DFT results

scandium niobium carbide (ScNbC2) (P63/mmc), substitutional tungsten impurity at the scandium site, on 1 of 8 sublattice sites | optPBE-vdW | substitutional energy 0.7 eV
ScPt2 (Fddd), Ni substituting for Pt (next to 6 Pt and 6 Sc), 1 in 16 | MACE-MPA-0 (machine-learned potential) | substitutional energy 1.1 eV
In4Ga4P3As5 (P3m1), Be substituting for Ga (site 3 of 4), 1 in 12 | r2SCAN+SOC | substitutional energy 0.8 eV
TiW2Mn intermetallic (F-43m), substitutional chromium impurity at the manganese site, on 1 of 8 sublattice sites | PET-OMat-S (machine-learned potential) | substitutional energy 0.3 eV
SrCu2O2 (I41/amd), B substituting for Cu, 1 in 12 | WC (remark: doubtful: it includes the strain energy of another functional's geometry) | substitutional energy -0.6 eV
rutile GeO2 (P42/mnm), substitutional iridium impurity at the germanium site, on 1 of 16 sublattice sites | r²SCAN (remark: doubtful) | substitutional energy 3.2 eV
scandium zirconium nitride (Sc3Zr5N8) (R-3m), substitutional carbon impurity at the nitrogen site (next to 3 Sc and 3 Zr), on 1 of 16 sublattice sites | HSE | substitutional energy 1.8 eV
niobium oxide (Nb4O5) (P42/nmc), substitutional copper impurity at the niobium site, on 1 of 16 sublattice sites | PET-OMat-S (machine-learned potential) | substitutional energy 2.7 eV